Simulation summary

Crystal; Symmetry; Case; Functional; Remark; Result
HfCo3B2; P6/mmm; -; LDA; doubtful; DOS within ~0.2 eV of EF 0.426 states/eV per atom
hcp elemental magnesium; P6₃/mmc; +1.5% strain applied along the [11-20] axis; LDA; -; "DOS within ~0.2 eV of EF 0.409 states/eV per atom; uniaxial stress σ (positive in tension) 0.132 GPa"
rhombohedral Sc₂Sb₂Te₃; R-3m; constrained to the Sc₂Bi₂Te₃ lattice; PBE+D3(BJ); -; DOS within ~0.2 eV of EF 1.004 states/eV per atom
Fe2Co2Pd; I4mm; -; rSCAN; -; "DOS within ~0.2 eV of EF 0.464 states/eV per atom; spin polarization around the Fermi energy -50.97 %; maximum atom-resolved spin moment 3.043 μ_B"